| crystal | case | theory | remark | result |
|---|---|---|---|---|
| dissociative electron attachment to gas-phase TiCl₄(PH₃) producing TiCl₄⁻ and PH₃ | - | B2GP-PLYP-D3(BJ)//ωB97X-D3(BJ) | not checked against measurements | reaction threshold energy from thermochemistry at 0 K -2.39 eV |
| Si_Sc substitutional defect at the Al₃Sc(111)/Ru(0001) coincidence-lattice interface | substituting on the most compressed Sc site, one solute atom per 0.87 nm², matched at 3:13 surface cells, rotated by 16.1°, Ru strained by 2.7% and 2.7% | r²SCAN | not checked against measurements; an idealized interface, with no sites tried inside the Ru | E_seg vs. substitutional solute in bulk Al₃Sc (E_seg < 0: segregation favored) -1.92 eV |
| gas-phase reaction Hf(CH3O)(MeCp)2(CH3) + HOSiH2OSiH2OH → Hf(OSiH2OSiH2OH)(CH3O)(MeCp)(CH3) + MeCpH | second reactant: a molecular model of a pair of neighbouring silanols; surface modeled: silica; MeCpH: 1-methylcyclopentadiene | ωB97M-V//ωB97X-D3(BJ) | not checked against measurements; a proton relay through the neighboring OH wasn't searched, and can be far lower | Δ‡H at 298 K (singlet PES, referenced to separated reactants) 26.7 kJ/mol |
| gas-phase reaction Rh(acac)(C2H4)2 + H2 → RhH(C2H4)2 + Hacac | acac: acetylacetonato | CCSD(T)//PBE0-D3(BJ) | not checked against measurements; the saddle lies below the separated products; oxidative addition wasn't searched | ΔH‡ (298 K), one step, relative to separated reactants 126.3 kJ/mol |
| hydrogen at a Σ3 (110) twist grain boundary in body-centered cubic molybdenum | interstitial, 2.37 solute atoms/nm² | r2SCAN + Landauer transport | this method missed its lab check on pure metals' clean boundaries; may not be converged | change in specific resistance relative to the clean grain boundary 0.038 fΩ m²; areal resistance 0.798 fΩ m²; average reflection probability R 48.0 %; Landauer conductance per unit area 0.6015 ×10¹⁵ S/m² |
| TiN | Zr_Ti | RPBE | not checked against measurements | principal value of the isotropic elastic dipole tensor, P (positive = expansive) 9.6 eV |
| amorphous InGaZnO4 of low density (5.53 g/cm³) | O atom (bonded to 1 In, 1 Ga and 2 Zn; 2.92 Å from the defect) at interstitial H (charge +1; as a hydroxyl; nearest metals Zn at 2.5 Å, In at 2.6 Å, In at 2.6 Å, In at 2.7 Å and Ga at 2.9 Å) | LAK on r2SCAN geometries | such values missed their lab check; a learned potential made the glass; the sign means little, as η is near 1 | ¹⁷O quadrupolar coupling constant C_Q -2.84 MHz |
| Ru(CH₃)(CO)₂ adsorbed on the Ru(0001) surface | - | rev-vdW-DF2 | - | Ru–O bond length in the adsorbate 2.23 Å |
| Si | Rh_Si, defects of charge +1, ignoring scattering from mobile carriers | PBEsol (partly with r2SCAN force constants) + T-matrix and Boltzmann transport | the same calculation in r2SCAN missed its lab check on dopants that give free carriers; from a small supercell, whose images affect the defect strongly | defect concentration nd that lowers κL by 10% at 300 K 4e+18 cm⁻³; defect concentration nd that lowers κL by 50% at 300 K 9.3e+19 cm⁻³ |
| HfO₂ (Pbcn, SG 60) | on a (101) polar-phase template at +2% epitaxial strain, each phase in its own minimum-energy orientation | r2SCAN+rVV10 | - | cell volume normalised by the number of cation sites 35.67 Å³; average biaxial film stress σf (compressive negative) -4.6 GPa |
| amorphous ternary oxide containing indium and zinc in a mole ratio of 1 to 3 | O atom (bonded to 1 In and 3 Zn at 1.91 to 2.24 Å), sample 3, generated by quenching, no defect introduced | HSE06 on r2SCAN geometries | such values missed their lab check; a learned potential made the glass | ¹⁷O quadrupolar coupling constant C_Q 2.26 MHz |
| β-Ga₂O₃ | Cᵢ, charge +3, spin 1/2, about Cs symmetry, nucleus: Ga with 6 O at 1.87 to 2.16 Å, 2.56 Å from the atom with the most spin | PBEsol on HSE06 geometries | this charge is never the stable one; the isotropic part lacks core polarization | isotropic hyperfine parameter a(⁶⁹Ga) 208 MHz; Ga-69 dipolar hyperfine constant A_dip (A∥ = A_iso + 2A_dip) 2.66 MHz |